| Compound | Case | Method | Remark | Result |
|---|---|---|---|---|
| tetragonal InGaP2 (100) [zincblende (110)]/monoclinic HgCdO2 (11-1) interface | - | r2SCAN+rVV10 | - | interfacial work of separation 1.14 J m-2; shortest interfacial contact distance 1.60 Å; interface dipole 0.58 eV |
| Fd-3m Pd13Te3(100) on F-43m YNiBi(100) | - | r2SCAN+rVV10 | this method failed a lab check: work of separation | interfacial work of separation 2.51 J m-2 |
| rhombohedral MoS2 (0001)/cubic MgAl2O4 (111) interface | - | r2SCAN+rVV10 with HSE06 band edges | - | hole barrier from MoS2 into MgAl2O4 0.51 eV; electron barrier from MgAl2O4 into MoS2 -5.35 eV |
| P42/mnm GeO2(110) on P-4m2 InGaAs2(100) [zincblende (110)] | - | r2SCAN+rVV10 | - | interfacial work of separation 1.31 J m-2; shortest interfacial contact distance 2.16 Å; interface dipole 1.77 eV |
| β-Al0.75In0.25GaO3/β-Al0.5In0.5GaO3 on β-Al0.75In0.25GaO3(010) | - | a dielectric-dependent hybrid + SOC | - | electron barrier from β-Al0.75In0.25GaO3 into β-Al0.5In0.5GaO3 -0.636 eV; calculated band gap E_g of β-Al0.75In0.25GaO3 5.548 eV; calculated band gap E_g of β-Al0.5In0.5GaO3 4.700 eV |
| P6/mmm ThNi2(10-10) on Ibam SiS2(010) | - | r2SCAN+rVV10 | - | shortest interfacial contact distance 2.16 Å; interface dipole -0.60 eV |
| CuRe gate electrode on a-ZrO2 | - | DFT (r2SCAN) | a learned potential made the glass | workfunction of the detached gate metal 4.145 eV; unrelaxed W_sep 1.555 J m-2 |
| V3Si on Si (001), with segregated P | - | DFT (r2SCAN) | - | interface energy 0.86 J m-2 |
| tetragonal Nb5Te4 (100)/orthorhombic Au2O3 (010) interface | - | r2SCAN+rVV10 | this method failed a lab check: work of separation | interfacial work of separation 2.29 J m-2 |
| In0.25Al0.0625Ga0.6875As–In0.5625Al0.4375As0.6875P0.3125 heterointerface grown on InP(110) | - | HSE06 + SOC | - | electron barrier from In0.25Al0.0625Ga0.6875As into In0.5625Al0.4375As0.6875P0.3125 0.486 eV; hole barrier from In0.25Al0.0625Ga0.6875As into In0.5625Al0.4375As0.6875P0.3125 0.349 eV; calculated band gap E_g of In0.25Al0.0625Ga0.6875As 0.636 eV; calculated band gap E_g of In0.5625Al0.4375As0.6875P0.3125 1.472 eV |
| V3Ge on ZnO (000-1) | - | DFT (r2SCAN) | - | interface energy -1.14 J m-2 |
| Nb3Au on diamond (111) | - | r2SCAN with HSE06 band edges | this method failed its lab check | n-SBH 4.00 eV; p-SBH 1.29 eV |
| Fm-3m SrCl2(110) on P63/mmc InSe(0001) | - | r2SCAN+rVV10 | - | interfacial work of separation 0.25 J m-2; shortest interfacial contact distance 3.33 Å; interface dipole -0.08 eV |
| C49-TiSi2(131)/Si(111) interface with Se substituted for Si | impurity sheet density 1.3×10¹⁴ cm⁻² | DFT (r2SCAN) | a nearly equal site gives another shift; the reference site may not be converged; an idealized interface; this method failed its lab check | energy change on moving the impurity from bulk silicon to the interface -2.02 eV; segregation energy referenced to the C49-TiSi2 interior (negative favours the interface) -1.76 eV; dopant partition energy in C49-TiSi2 relative to the interior of silicon -0.27 eV |
| Hf5Ge3 on Cd2SeTe (001) | - | r2SCAN with HSE06 band edges | this method failed its lab check | n-SBH -0.05 eV; p-SBH 1.14 eV |
| cubic TiW (110) [bcc (110)]/monoclinic Pt3Si (10-1) interface | - | r2SCAN+rVV10 | - | interfacial work of separation 4.44 J m-2; shortest interfacial contact distance 2.51 Å; work function difference (TiW minus Pt3Si) -0.63 eV |
| cubic ScAl3 (100)/tetragonal Ba2ZnN2 (001) interface | - | r2SCAN+rVV10 | - | shortest interfacial contact distance 2.07 Å; interface dipole 2.88 eV |
| zinc-blende BN (110)/trigonal GeO2 (10-11) interface | - | r2SCAN+rVV10 | - | shortest interfacial contact distance 1.43 Å |
| SrHfO3/KNbO3 on SrHfO3(001) | - | a dielectric-dependent hybrid + SOC | - | hole barrier from SrHfO3 into KNbO3 -0.729 eV; calculated band gap E_g of SrHfO3 6.437 eV; calculated band gap E_g of KNbO3 2.716 eV |
| orthorhombic Ca2Ge (011)/cubic LaAlO3 (110) interface | - | r2SCAN+rVV10 | - | interfacial work of separation 1.09 J m-2; shortest interfacial contact distance 2.34 Å; interface dipole -0.21 eV |
| MgCu2-type ScNi2 (111)/hexagonal Tc (0001) interface | - | r2SCAN+rVV10 | - | interfacial work of separation 4.88 J m-2; shortest interfacial contact distance 2.53 Å; work function difference (ScNi2 minus Tc) 0.07 eV |
| fcc Co (100) contact to rhombohedral MgCN2 (01-12) | - | r2SCAN+rVV10 with HSE06 band edges | this method failed a lab check: a barrier's change between two metals on one substrate | n-SBH 2.33 eV; p-SBH 2.69 eV |
| PtSc gate electrode on a-ZrO2 | - | DFT (r2SCAN) | a learned potential made the glass; this method failed a lab check: effective work function on HfO₂ | effective metal work function 3.675 eV |
| TiAl2 on O-terminated diamond (001) | - | DFT (r2SCAN) | - | interface energy -3.33 J m-2 |